Simulation summary

We ran SevenNet-0 (machine-learned potential) on AuKBaF<sub>6</sub> (space group C2, no. 5) and found that its volume per atom is 20.6 Å³ per atom.
We ran SevenNet-0 (machine-learned potential) on CuLuOTe (space group P4/nmm, no. 129) and found that its volume per atom is 18.2 Å³ per atom.